First-principles data

- TaNiTe2 in P21/c: r2SCAN+rVV10 electric field gradient (EFG) V_zz at nickel nuclei 1.86 ×10²¹ V/m², asymmetry parameter of the electric field gradient at Ni 0.46, Ni quadrupolar coupling constant C_Q (absolute value) 7.29 MHz, highest NQR transition frequency for Ni 3.77 MHz, electric field gradient (EFG) V_zz at tantalum nuclei 17.4 ×10²¹ V/m², asymmetry parameter of the electric field gradient at Ta 0.18
- PdPt4Sb2 in P4/mmm: DFT-r2SCAN cell volume per atom 17.7 A^3/atom
- TbRuGa3 in Pm-3m: DFT-r2SCAN shear elastic modulus 66.4 GPa, E 169 GPa, Poisson ratio 0.27, density 8.96 g/cm³, modulus of hydrostatic compression 122 GPa, Ranganathan–Ostoja-Starzewski anisotropy index 0.40
- Y6TeO12 in R-3: DFT-r2SCAN bulk modulus K 154 GPa
- Cu2Si in C2/c: DFT-r2SCAN heat of formation 0.04 eV per atom
- La2Rh4Bi3Sb in P-4m2: DFT-r2SCAN nearest-neighbour bond length d(Rh–Bi) 2.65 Å, nearest-neighbour bond length d(Rh–Sb) 2.65 Å, nearest-neighbour bond length d(La–Rh) 3.51 Å
- Mg2FePtO6 in R3: r2SCAN+U density of states at the Fermi level 0.36 per eV per atom
- BaRhAl9 in P63/mmc: DFT-r2SCAN cell volume per atom 18.9 A^3/atom
- C4H12N4O7Zn in P-1: r2SCAN+rVV10 nearest-neighbour bond length d(N–H) 1.02 Å, nearest-neighbour bond length d(C–H) 1.09 Å, nearest-neighbour bond length d(O–N) 1.23 Å, nearest-neighbour bond length d(C–O) 1.42 Å, nearest-neighbour bond length d(Zn–N) 2.00 Å
- MgMn2S4 in Imma: DFT-r2SCAN mean Mg Bader volume 5.6 Å³, mean Mn Bader volume 10.2 Å³, mean S Bader volume 26.5 Å³
- Cs2ZnSiO4 in Cmc21: DFT-r2SCAN mean Bader effective charge Q_B of Cs 0.86 e, mean Bader effective charge Q_B of Zn 1.29 e, mean Bader effective charge Q_B of Si 3.29 e, mean Bader effective charge Q_B of O -1.58 e
- Ba8P5I in I-4: DFT-HSE06 computed E_g^dir 1.77 eV, computed SOC-corrected band gap 1.75 eV, computed min. direct gap (incl. SOC) 1.75 eV